Computed values

With the study of a defect (r2SCAN, against HSE06's band edges, with one trapped carrier's self-interaction removed), we obtain for a substitutional antimony impurity at the selenium site in ordered Cd$_{0.25}$Zn$_{0.75}$Se [P$\bar{4}$3m, No. 215] a defect's formation energy in mid-gap, under the growth that favours it of 1.27 eV. Calculations on a substitutional cobalt impurity at the aluminum site in 2H-AlN with the study of a defect (r2SCAN, against HSE06's band edges) yield a defect's formation energy in mid-gap, under the growth that favours it of 2.26 eV, a peak of the defect's emission of 2.49 eV and a defect's classical barrier to capture of 2.62 eV. Calculations on In on Zr's site in Zr2ON2 [C2/m] with the study of a defect (r2SCAN, against HSE06's band edges, with one trapped carrier's self-interaction removed) yield a defect's formation energy in mid-gap, under the growth that favours it of 2.10 eV, a peak of the defect's emission of 1.84 eV and a defect's classical barrier to capture of 1.07 eV.